formula	space group	theory	result	measured
Ca5PbPd2	#140	r²SCAN	density 4.54 g cm⁻³; signed distance to the hull of all other phases (positive above) 2 meV per atom; cohesive energy per atom 3.33 eV atom⁻¹; DOS(EF) 0.53 per eV per atom	-
AgBaGe	#194	r²SCAN	density 6.09 g cm⁻³; signed distance to the hull of all other phases (positive above) 60 meV per atom; cohesive energy per atom 3.38 eV atom⁻¹; DOS(EF) 0.88 per eV per atom	-
LuNaTe2	#164	r²SCAN	density 6.10 g cm⁻³; signed distance to the hull of all other phases (positive above) 8 meV per atom; cohesive energy per atom 3.98 eV atom⁻¹	-
CaNiSiH	Pnma	r²SCAN+rVV10	density 3.67 g cm⁻³; signed distance to the hull of all other phases (positive above) 160 meV per atom; cohesive energy per atom 4.08 eV atom⁻¹; DOS(EF) 0.38 per eV per atom	-
SbScV	#63	r²SCAN+rVV10	density 5.72 g cm⁻³; cohesive energy per atom 4.64 eV atom⁻¹; DOS(EF) 0.486 per eV per atom	-
Cd2EuP2	#164	r²SCAN	density 6.29 g cm⁻³; signed distance to the hull of all other phases (positive above) -82 meV per atom; cohesive energy per atom 2.98 eV atom⁻¹; DOS(EF) 0.02 per eV per atom	-
CaNi	#221	r²SCAN	density 4.14 g cm⁻³; cohesive energy per atom 3.25 eV atom⁻¹; DOS(EF) 0.366 per eV per atom	-
copper tantalum nitride (CuTaN2)	#194	r²SCAN+rVV10	density 9.21 g cm⁻³; signed distance to the hull of all other phases (positive above) 147 meV per atom; cohesive energy per atom 6.25 eV atom⁻¹	-
NP-LaPdSn	-	GGA-PBEsol	density 8.53 g cm⁻³; DOS(EF) 0.89 per eV per atom	-
Ge7Rh3	#229	r²SCAN	density 8.30 g cm⁻³; signed distance to the hull of all other phases (positive above) 76 meV per atom; cohesive energy per atom 4.61 eV atom⁻¹; DOS(EF) 0.24 per eV per atom	-
O8PbSi2Zr	#119	r²SCAN+rVV10	density 5.96 g cm⁻³; signed distance to the hull of all other phases (positive above) 48 meV per atom; cohesive energy per atom 6.17 eV atom⁻¹	-
NbRhSb	Pnma	GGA-PBEsol	density 10.12 g cm⁻³; DOS(EF) 0.69 per eV per atom	-
Si3O5Br2	I-4	r²SCAN	density 2.06 g cm⁻³; signed distance to the hull of all other phases (positive above) 50 meV per atom; cohesive energy per atom 5.53 eV atom⁻¹	-
AsS4Tl3	#217	r²SCAN+rVV10	density 6.20 g cm⁻³; signed distance to the hull of all other phases (positive above) 45 meV per atom; cohesive energy per atom 3.13 eV atom⁻¹	AsS4Tl3 (Pnma): density 6.2 g/cm³
AuNd2Si3	#44	r²SCAN	density 7.43 g cm⁻³; signed distance to the hull of all other phases (positive above) -23 meV per atom; DOS(EF) 0.36 per eV per atom	-
Ta3Nb2Sn2Te2	Cm	GGA-PBE	density 10.50 g cm⁻³; signed distance to the hull of all other phases (positive above) 70 meV per atom; cohesive energy per atom 5.66 eV atom⁻¹; DOS(EF) 0.52 per eV per atom	-